hydroxylated α-cristobalite SiO2(101) with 4.9 single silanols per nm², etch step (*O)3Si(OH) + COF2(g) → (*O)3SiF + COF(OH)(g) (COF2 replacing OH), 1.63 nm² supercell / r2SCAN+rVV10 / Bader charge of the reacting Si atom at the transition state 3.37 e / Bader charge of the reacting O atom at the transition state -1.30 e / Bader charge of the reacting C atom at the transition state 2.33 e / Bader charge of the reacting F atom at the transition state -0.66 e